First-principles data

SrAg$_{2}$ [Imma], (110) slab, d$_{slab}$ = 8.2 Å; PBE+D3(BJ) (remark: doubtful: it includes the strain energy of another functional's geometry); surface energy: 1.0 J/m^2
mohite (Cu$_{2}$SnS$_{3}$), (010) slab, d$_{slab}$ = 11.6 Å; PBE; surface energy: 0.4 J/m^2
TiAl [C2/m], (010) slab, d$_{slab}$ = 4.4 Å; r²SCAN; surface energy: 2.0 J/m^2
ordered Si$_{1.5}$Ge$_{0.5}$C [Imm2], (100) slab, d$_{slab}$ = 4.7 Å; SevenNet-l3i5 (machine-learned potential); surface energy: 1.2 J/m^2
Al2O3 [R3m], (11-20) surface, 6.0 Å film; MACE-MPA-0 (machine-learned potential); surface energy: 1.0 J/m^2 [observed: Al2O3 (phase not stated): mean surface energy 0.905 J/m² (face)]
corundum-type In$_{2}$O$_{3}$, (10$\bar{1}$1) slab, d$_{slab}$ = 4.6 Å; PET-OMat-S+D3(BJ) (machine-learned potential); surface energy: 1.3 J/m^2
rhombohedral Bi, (11$\bar{2}$0) slab, d$_{slab}$ = 9.2 Å; r2SCAN+rVV10 (remark: doubtful: it includes the strain energy of another functional's geometry); surface energy: 0.5 J/m^2 [observed: Bi (phase not stated): mean surface energy 0.55 J/m² (523 K)]
CsTlClI [P4mm], (110) slab, d$_{slab}$ = 6.8 Å; PBEsol; surface energy: 0.1 J/m^2
B2 AlRu [Pm-3m], (110) surface, 10.5 Å film; BLYP (remark: doubtful: it includes the strain energy of another functional's geometry); surface energy: 1.5 J/m^2
MnSe [Fm-3m], (001) surface, 5.1 Å film; LDA; surface energy: 0.4 J/m^2
AlN, (10$\bar{1}$0) slab, d$_{slab}$ = 8.1 Å; PBE (remark: doubtful: it includes the strain energy of another functional's geometry); surface energy: 2.2 J/m^2
NiCu$_{2}$ [Immm], (100) slab, d$_{slab}$ = 6.2 Å; EAM (force field); surface energy: 1.8 J/m^2
ilmenite CdSnO$_{3}$, (0001) slab, d$_{slab}$ = 15.0 Å; MACE-MPA-0 (machine-learned potential); surface energy: 0.6 J/m^2
Li3InGa [R3m], (11-20) surface, 9.2 Å film; RPBE; surface energy: 0.6 J/m^2
Cs$_{2}$NF [Imm2], (100) slab, d$_{slab}$ = 5.6 Å; PET-MAD-S 1.6 (machine-learned potential); surface energy: -1.2 J/m^2
ordered Sb$_{2}$Se$_{1.5}$Te$_{1.5}$ [C2/m], (010) slab, d$_{slab}$ = 8.3 Å; MACE-MPA-0 (machine-learned potential); surface energy: 0.2 J/m^2
Zr2N [P42/mnm], (100) surface, 8.1 Å film; PBEsol; surface energy: 2.6 J/m^2
W$_{2}$Ta [P$\bar{3}$m1], (10$\bar{1}$0) slab, d$_{slab}$ = 7.9 Å; r²SCAN (remark: doubtful: it includes the strain energy of another functional's geometry); surface energy: 3.6 J/m^2
w-BN [P63mc], (10-10) surface, 6.6 Å film; revPBE (remark: doubtful: it includes the strain energy of another functional's geometry); surface energy: -1.0 J/m^2
Zr3Ta2C5 [R-3m], (100) surface, 11.2 Å film; PET-OMAD-S (machine-learned potential); surface energy: 4.3 J/m^2
PtNiAl$_{2}$ [I4/mmm], (100) slab, d$_{slab}$ = 8.3 Å; SevenNet-0 (machine-learned potential); surface energy: 1.0 J/m^2
α-LiGaO$_{2}$ [R$\bar{3}$m], (11$\bar{2}$0) slab, d$_{slab}$ = 7.3 Å; MACE-MPA-0 (machine-learned potential); surface energy: 1.5 J/m^2
CoNiAl$_{2}$ [Pmc2$_{1}$], (010) slab, d$_{slab}$ = 14.8 Å; revPBE (remark: doubtful: it includes the strain energy of another functional's geometry); surface energy: 2.1 J/m^2
MgLa$_{6}$In [Cm], (010) slab, d$_{slab}$ = 7.5 Å; PET-OMAD-S (machine-learned potential); surface energy: 0.7 J/m^2
CuSn$_{4}$ [Ccce], (110) slab, d$_{slab}$ = 8.3 Å; PBEsol; surface energy: 0.5 J/m^2
AgCu$_{2}$Al$_{3}$O$_{6}$ [C2/m], (100) slab, d$_{slab}$ = 6.5 Å; PBEsol; surface energy: 2.9 J/m^2
LaNiC$_{2}$ [Amm2], (010) slab, d$_{slab}$ = 6.9 Å; MACE-MPA-0 (machine-learned potential); surface energy: 1.5 J/m^2
Ga$_{2}$AlAs$_{2}$Sb [P3m1], (11$\bar{2}$0) slab, d$_{slab}$ = 4.2 Å; PBE; surface energy: 0.4 J/m^2
Fe$_{2}$Co$_{3}$ [C2/m], (001) slab, d$_{slab}$ = 7.9 Å; PBEsol; surface energy: 3.0 J/m^2
CdHgTe2 [R3m], (11-20) surface, 4.6 Å film; LAK (remark: doubtful: it includes the strain energy of another functional's geometry); surface energy: 0.2 J/m^2
Li$_{2}$SiO$_{3}$ [Cmc2$_{1}$], (110) slab, d$_{slab}$ = 13.7 Å; PET-OMAD-S (machine-learned potential); surface energy: 1.6 J/m^2
rock-salt ScN [Fm-3m], (110) surface, 7.9 Å film; PET-OMat-S (machine-learned potential); surface energy: 2.8 J/m^2